Simulation summary

Task: estimate the r2SCAN+rVV10 result for Ti2NbC (space group C2/m) (remark: doubtful: it includes the strain energy of another functional's geometry).
Answer: E_f -0.5 eV atom⁻¹

Q: What does PBEsol give for Zn substituting for Ni in SrVNiAs2 (space group I-4m2) (1 in 5)?
A: The DOS near EF (about ±0.4 eV) is 0.576 states/eV per atom, the spin polarisation of the electronic states near the Fermi level is 35.01 %, the net spin magnetic moment per cell is 6.417 μB and the max. atomic spin moment ms is 1.216 μB.

Task: estimate the SG4 result for a (11-20)-cut slab of Y3C2 (roughly 7 angstroms thick).
Answer: work function 2.3 eV

Q: What does HSEsol give for ordered GaP0.2As0.4Sb0.4 (space group I-4m2)?
A: The calculated smallest valence-to-conduction band gap at the same k-point is 0.764 eV.

Q: What does PBEsol give for Zr2RuGa3 (space group P63/mmc)?
A: The E_f is -0.6 eV atom⁻¹.

Task: estimate the PET-OMat-S (machine-learned potential) result for a neutral antimony-site vacancy (V_Sb) (next to 2 B) in InB4Sb5 (space group Cm) (30-atom supercell, referenced to the pure elements) (remark: doubtful).
Answer: E_f 0.8 eV

Q: What does r2SCAN+rVV10 give for a neutral S vacancy (4-fold site) in Pb4S3Te (space group Cm) (32-atom cell, from the pure elements)?
A: The E_f is 2.5 eV.

When PdSeS (PdS2 type) is measured, the band gap is 0.65 eV.
Task: estimate the rVV10 result for PdSeS (space group P3m1).
Answer: calculated Eg 0.0 eV

Task: estimate the HSE06 result for platinum substituting for rhodium (Pt_Rh) in L12 NbRh3 (doped with 3.7% platinum).
Answer: DOS near EF (about ±0.4 eV) 0.386 states/eV per atom

Task: estimate the r2SCAN+SOC result for SrLaCo(001) surface (space group Cmcm) (film thickness 3.9 Å) (remark: doubtful: it includes the strain energy of another functional's geometry).
Answer: surface energy γ 0.6 J/m^2

Task: estimate the r²SCAN result for ordered Cd0.8Zn0.2S0.2Te0.4Se0.4 (space group C2).
Answer: E_f -0.7 eV atom⁻¹

Q: What does DD-RSH-CAM give for ZrMo2O8 (space group C2/m)?
A: The calculated widest gap in the density of states around EF is 5.599 eV and the calculated gap between the highest occupied and lowest unoccupied levels is 5.599 eV.

Q: What does PBEsol give for gold substituting for zinc (Au_Zn) in Sc4ZrZn (space group P4/mmm) (site fraction 1/4)?
A: The ΔE_sub is -0.8 eV.

Task: estimate the rev-vdW-DF2 result for a neutral hafnium-site vacancy (V_Hf) in ordered Hf0.5Ti0.5N (space group P63/mmc) (calculated in a cell of 32 atoms).
Answer: DOS near EF (about ±0.4 eV) 0.330 states/eV per atom

Task: estimate the PET-MAD-S 1.6 (machine-learned potential) result for Sc8Ag3AuHg2Al2 (space group Cm).
Answer: G_Hill 38.17 GPa, Young's modulus (Voigt–Reuss–Hill average) 99.17 GPa, highest phonon frequency at q = 0 for the cell used in the calculation 280.7 1/cm, formation energy referenced to the R-3m phases of Sc4Ag2HgAl and Sc4Au2HgAl -0.955 meV per atom, Poisson's ratio (Voigt–Reuss–Hill average) 0.299 and longitudinal sound speed in the polycrystalline material 4.411 km s⁻¹

Task: estimate the PBEsol result for a neutral Al vacancy (site 1 of 2) in AlB2N3 (space group Pm) (48-atom cell, from the pure elements) (remark: doubtful).
Answer: E_f 7.0 eV